DFT results

| Crystal | Space group | Case | Functional | Remark | Magnetic moment [μB/atom] |
|---|---|---|---|---|---|
| L12 Pd3Cr | - | - | hybrid DFT (HSE06) | - | 0.16 |
| Ga2Al2Co3Mn | P4/mmm | P4/mmm ordered phase, 17% dissimilar pairs | DFT-PBEsol | - | 0.27 |
| VWNb2S8 | Pmm2 | - | DFT (LDA) | doubtful | 0.00 |
| PdCoFe10 | P-1 | - | HISS | - | 2.62 |